At the rev-vdW-DF2 level, the reaction Ti(CH3NCH2)(N(CH3)2)* → Ti(N(CH3)2)* + CH3NCH2* on Si-terminated C54-TiSi2(111) shows a Ti-N bond length in the transition state (breaking bond) of 2.74 angstrom, a magnitude of the imaginary frequency at the transition state in the rigid-slab approximation of 46 cm^-1, a Bader charge on the adsorbate in the transition state (net) of -0.90 e and a ZPVE correction to the forward barrier height of 0.02 eV. At the rev-vdW-DF2 level, breakdown of Ti(NH3)F3 already adsorbed on N/Ti-terminated TiN(100) into TiF3* and NH3* shows a Ti-N bond length in the transition state (breaking bond) of 3.90 angstrom, a magnitude of the imaginary frequency at the transition state in the rigid-slab approximation of 154 cm^-1, a Bader charge on the adsorbate in the transition state (net) of -0.44 e and a ZPVE correction to the forward barrier height of -0.05 eV.